Simulation summary

cubic Ir (Fm$\bar{3}$m, #225), point defect As$_{\mathrm{Ir}}$ by r2SCAN meta-GGA → relaxation volume in a 216-site supercell 1.4 Å3, distance from the point-defect atom to the closest iridium atom 2.73 Å, Bader charge of the As defect atom 0.36 e
gas-phase reaction HfEt → Hf + Et by a collision-limit estimate on ωB97M(2)//PBE0-D3(BJ) (remark: not checked against measurements; spin-orbit coupling is treated only roughly) → upper limit of log10 k∞ (k∞ in s⁻¹) at 200 °C -9.4, upper limit of log10 k∞ (k∞ in s⁻¹) at 300 °C -4.9, upper limit of log10 k∞ (k∞ in s⁻¹) at 400 °C -1.8
tellurantimony (Sb$_2$Te$_3$), point defect F$_{\mathrm{i}}$, with the pure elements as reservoirs by r2SCAN+rVV10 with HSE06 band edges (remark: an unsure finite-size correction; a lower state may be missing; not checked against measurements) → energy of defect formation with the Fermi level at the gap centre -2.52 eV, lowest-formation-energy charge state at midgap -1 e
zinc blende GaN with Mg on 16.7% of the cation sites and Ti on 16.7% of the cation sites, stress-free, one quasi-random Ga32Mg8Ti8N48 cell by DFT-LDA (remark: the same calculation in HSE06 missed its lab check) → calculated E$_{gap}$ (counting any defect levels) 1.93 eV
AlEt3 adsorbed on bare Si(100), with buckled dimers (p(2×2)), coverage 0.85 per nm², intact by ωB97M-V//r2SCAN+rVV10 (remark: the same calculation in r2SCAN+rVV10 missed its lab check; counts from the monomer, though the vapour can be largely dimers; at best metastable, as a reacted form is lower in r2SCAN+rVV10) → adsorption energy, defined as E(adsorbate/surface) − E(surface) − E(free adsorbate) -1.44 eV
pristine Cu(100), ordered monolayer of the carboxylic acid C9H18O2 (R-COOH → RCOO* + ½ H2, R = octyl), 5.26 molecules per nm², 2 per cell by rev-vdW-DF2 (remark: this kind of calculation missed its lab check) → monolayer thickness d between the uppermost atoms of the uncoated substrate and of the molecules, neglecting H 11.4 Å
CH$_3$N* → CH$_2$N* + H* on the Al-terminated RuAl(100) surface by harmonic transition-state theory on r2SCAN+rVV10//rev-vdW-DF2 (remark: the same calculation in rev-vdW-DF2 missed its lab check on barriers) → 200 °C forward rate constant, log10(k/s⁻¹) 6.4, 300 °C forward rate constant, log10(k/s⁻¹) 7.5, 400 °C forward rate constant, log10(k/s⁻¹) 8.3, log10 of the reverse rate constant in s⁻¹ at 300 °C, per site at unit coverages 10.7
Er-doped polar orthorhombic ZrO$_2$ (Pca2₁) with Er on 18.8% of cation sites and charge-compensating vacancies on 4.69% of O sites, stress-free, one quasi-random Zr26Er6O61 cell, single domain, axis 1 the long one and 3 along the polarization as counted from fluorite by r2SCAN+rVV10 (remark: the polar phase is strongly distorted; a more distorted form of the stress-free polar phase is lower) → piezoelectric tensor component e33 at fixed internal coordinates 0.41 C m⁻², relaxed-ion minus clamped-ion piezoelectric constant e33 -0.36 C m⁻², clamped-ion elastic stiffness C33 425 GPa
gas-phase dissociative ionization e⁻ + SiMe(NH2)3 → Si(NH2)3⁺ + CH3 + 2 e⁻ by B2GP-PLYP-D3(BJ)//ωB97X-D3(BJ) (remark: not checked against measurements) → thermodynamic threshold (T = 0 K) 9.23 eV
PtO adsorbed on Pt(111) by detailed balance with unit sticking on r2SCAN+rVV10//rev-vdW-DF2 (remark: the same calculation in rev-vdW-DF2 missed its lab check on binding energies) → log10 of the thermal desorption rate constant k$_{des}$ in s⁻¹ at 200 °C -27.8, log10 of the thermal desorption rate constant k$_{des}$ in s⁻¹ at 300 °C -20.1, log10 of the thermal desorption rate constant k$_{des}$ in s⁻¹ at 400 °C -14.7
InGaZnO$_4$ in the amorphous state, Zn atom (bonded to 4 O; 3.77 Å from the defect) at an O vacancy holding one H (charge -1; as H on metal; the missing O was bonded to 3 In; nearest metals In at 1.9 Å, In at 2.0 Å, In at 2.2 Å, Zn at 3.0 Å and In at 3.1 Å) by r2SCAN meta-GGA (remark: such values missed their lab check; a learned potential made the glass; it may ionize in a larger cell; metals trap two of the electrons, and in HSE06 such forms are almost never as stable as charge +1; the sign means little, as η is near 1) → ⁶⁷Zn NMR quadrupolar coupling parameter C_Q -16.5 MHz, EFG asymmetry parameter η 0.98
gas-phase reaction In(tBu)Cl2 → InHCl2 + Me2C=CH2 by transition-state theory on ωB97M(2)//PBE0-D3(BJ) (remark: not checked against measurements) → log10 of the high-pressure-limit unimolecular rate constant k∞ in s⁻¹ at 200 °C -11.0, log10 of the high-pressure-limit unimolecular rate constant k∞ in s⁻¹ at 300 °C -6.9, log10 of the high-pressure-limit unimolecular rate constant k∞ in s⁻¹ at 400 °C -3.9
wurtzite ZnO (P63mc), Si on Zn's site next to a vacancy of Zn, charge +1, spin 1/2, about C1 symmetry, nucleus: O with 4 Zn at 1.97 to 1.98 Å, 3.01 Å from the atom with the most spin by HSE06 hybrid DFT → isotropic ¹⁷O HFCC -3.82 MHz, b(¹⁷O) in A∥ = a + 2b -5.14 MHz, nuclear quadrupole coupling constant of ¹⁷O -0.48 MHz, EFG asymmetry parameter η 0.30, Voronoi atomic spin population ρ 0.027 electrons, net s-electron spin within the atom's projector augmented-wave sphere 0.001 electrons
amorphous SiO$_2$ with a surface Si-CH$_3$ density of 4.1 nm⁻², etch step (*O)3Si(CH3) + HF(g) → (*O)2SiF(CH3) + *OH (HF breaking the Si-O back bond), at the Si that starts bonded to O at 1.61, O at 1.64, O at 1.66 and C at 1.84 Å, whose 1.66 Å bond breaks, 1.45 nm² cell by rev-vdW-DF2//r2SCAN+rVV10 (remark: r2SCAN+rVV10 missed its lab check on barriers; may include the release of crowding strain; one patch of a glass that a learned potential made; one site of one small amorphous model) → forward barrier from the adsorbed state 1.16 eV, transition state energy E$_{TS}$ referenced to the free reactants 0.75 eV, ΔE‡_rev 2.36 eV
aqueous-phase Si–O bond scission in the SiO$_2$ cluster model Si(OH)$_3$-OSiH$_3$ by HF in the presence of HCl, 3 further explicit waters, etchant at 1 mol/L, its parts already together, associative path by ωB97M-V/C-PCM//B3LYP-D4 (remark: this method missed its lab check; in ωB97M-V/SMD it lies below a neighboring minimum, so is no barrier from that side) → Gibbs free energy of TS3 (Si-O bond cleavage) relative to the separated reactants at 25 °C 26.9 kJ mol⁻¹
near-interfacial V_O in an amorphous HfO$_2$/In$_3$GaZn$_2$O$_8$ bilayer, both layers amorphous, 4.0 Å into the amorphous In3GaZn2O8 from interface 1, at a site bonded to 3 In + 1 Zn, Fermi level at the VBM of amorphous In3GaZn2O8, against O2 molecules by HSE06 hybrid DFT (remark: one site in one model; the defect moves or rebonds away from this site; a lower structure may be missing; not checked against measurements) → ΔE$_f$, charge state +2 -2.25 eV